{"formula": "rhombohedral Mo4Ti (0001)", "sg": "R-3m", "case": "4.5 Å thin film", "xc": "DFT (PBEsol)", "E_vac − EF [eV]": 3.82}
{"formula": "rhombohedral PdCoGe2Si2 (11-20)", "sg": "R3m", "case": "5.9 Å thin film", "xc": "HSEsol", "E_vac − EF [eV]": 4.91}
{"formula": "monoclinic Bi2Sn2Au3 (110)", "sg": "C2/m", "case": "4.0 Å thin film", "xc": "r²SCAN+SOC", "E_vac − EF [eV]": 4.28}
{"formula": "monoclinic SnTaSe4", "sg": "C2/m", "case": "2D sheet, 2L", "xc": "DFT (r2SCAN)", "remark": "doubtful", "E_vac − EF [eV]": 5.36}